{"formula": "Cd₂Sn₂SbP₃", "sg": "C2", "xc": "r2SCAN+rVV10", "average self-force constant of Cd [N/m]": 89, "average self-force constant of Sn [N/m]": 169, "average self-force constant of Sb [N/m]": 145, "average self-force constant of P [N/m]": 150}
{"formula": "C7H6BFO3", "sg": "P-1", "xc": "r2SCAN+rVV10", "remark": "without LO-TO splitting", "highest-frequency Γ mode without LO–TO splitting [cm-1]": 3394}
{"formula": "Sr₄SnO₆", "sg": "R-3c", "case": "at 300 K", "xc": "r2SCAN meta-GGA", "lattice contribution to the thermal conductivity along a within one grain of size 100 nm [W m⁻¹ K⁻¹]": 2.3, "intragranular κ_lat along the b axis (grain size 100 nm) [W m⁻¹ K⁻¹]": 2.3, "single-grain lattice thermal conductivity κl (c axis, 100 nm grain) [W m⁻¹ K⁻¹]": 3.7}
{"formula": "Mg₃CrN₄", "sg": "Pmn2₁", "case": "at 600 K", "xc": "r2SCAN meta-GGA", "wavenumber below which vibrational modes carry 50% of the heat current [cm-1]": 96, "wavenumber below which vibrational modes carry 90% of the heat current [cm-1]": 235}
{"formula": "MgBe2As2", "sg": "P-3m1", "case": "at 300 K", "xc": "r2SCAN meta-GGA", "lattice thermal conductivity along the a axis [W m⁻¹ K⁻¹]": 13, "lattice thermal conductivity along [010] [W m⁻¹ K⁻¹]": 13, "c-axis lattice thermal conductivity [W m⁻¹ K⁻¹]": 8.3}
{"formula": "MnP₂O₆", "sg": "C2/c", "xc": "r2SCAN+U", "mean vibrational wavenumber of the Mn sublattice [cm-1]": 191, "mean vibrational wavenumber of the P sublattice [cm-1]": 640, "mean vibrational wavenumber of the O sublattice [cm-1]": 522}
{"formula": "Ca₆MoO₈", "sg": "I4/mmm", "case": "O 1s", "xc": "r2SCAN+U", "EB measured from E_VBM [eV]": 529.17}
{"formula": "YBi₂ScO₆", "sg": "R3", "xc": "r2SCAN meta-GGA", "remark": "signs depend on the cell's orientation", "linear electrooptic coefficient r33 (electronic only) [pm/V]": -1.07, "linear electrooptic coefficient r13 (electronic only) [pm/V]": -1.04, "linear electrooptic coefficient r51 (electronic only) [pm/V]": -1.09, "linear electrooptic coefficient r22 (electronic only) [pm/V]": -0.25, "linear electrooptic coefficient r41 (electronic only) [pm/V]": 0.00, "linear electrooptic coefficient r11 (electronic only) [pm/V]": -0.17}
{"formula": "Ba2P2S6", "sg": "P21/c", "xc": "r2SCAN+rVV10", "mean vibrational wavenumber of the Ba sublattice [cm-1]": 81, "mean vibrational wavenumber of the P sublattice [cm-1]": 420, "mean vibrational wavenumber of the S sublattice [cm-1]": 235}
{"formula": "MnSc₂TeO₈", "sg": "Cmmm", "case": "at 600 K", "xc": "r2SCAN+U", "wavenumber below which vibrational modes carry 50% of the heat current [cm-1]": 101, "wavenumber below which vibrational modes carry 90% of the heat current [cm-1]": 322}
{"formula": "Sr₂InAlO₅", "sg": "Cmc2₁", "case": "at 300 K", "xc": "r2SCAN meta-GGA", "third- to second-order force ratio F3/F2 in percent at classical thermal displacements": 17, "% of heat-carrying phonon scattering from 4ph processes": 5, "wave-like tunneling share of κL in percent": 8}
{"formula": "BaSrNiWO₆", "sg": "F-43m", "case": "at 300 K", "xc": "r2SCAN+U", "wavenumber below which vibrational modes carry 50% of the heat current [cm-1]": 108, "wavenumber below which vibrational modes carry 90% of the heat current [cm-1]": 360}
{"formula": "SrAg₂GeSe₂S₂", "sg": "C2", "xc": "r2SCAN meta-GGA", "lattice vibrational free energy at 50 K [meV atom⁻¹]": 25, "lattice vibrational free energy at 100 K [meV atom⁻¹]": 19, "lattice vibrational free energy at 200 K [meV atom⁻¹]": -8, "lattice vibrational free energy at 298 K [meV atom⁻¹]": -45, "lattice vibrational free energy at 600 K [meV atom⁻¹]": -203, "lattice vibrational free energy at 1000 K [meV atom⁻¹]": -471}
{"formula": "Ba₂Si₅N₈", "sg": "Pmn2₁", "xc": "r2SCAN meta-GGA", "remark": "signs depend on the cell's orientation", "ionic Pockels tensor component r23^ion [pm/V]": 0.40, "ionic Pockels tensor component r13^ion [pm/V]": 0.05, "ionic Pockels tensor component r33^ion [pm/V]": -0.51, "ionic Pockels tensor component r42^ion [pm/V]": 0.01, "ionic Pockels tensor component r51^ion [pm/V]": -0.23}
{"formula": "Zn₃BeO₄", "sg": "I-42m", "case": "at 600 K", "xc": "r2SCAN meta-GGA", "lattice thermal conductivity along the a axis [W m⁻¹ K⁻¹]": 10, "lattice thermal conductivity along [010] [W m⁻¹ K⁻¹]": 10, "c-axis lattice thermal conductivity [W m⁻¹ K⁻¹]": 8.9}
{"formula": "FeInF6", "sg": "R-3", "xc": "r2SCAN+U and HSE06", "highest polar LO phonon frequency [cm-1]": 638}